Simulation summary

MoSi2-type Au2Al, at 8 GPa / PBEsol / volume: 15 Å³/atom
orthorhombic HfFe6Ga6 intermetallic in Immm, +1.5% biaxial strain in the (001) plane / PET-OMat-S (machine-learned potential) / volume: 14 Å³/atom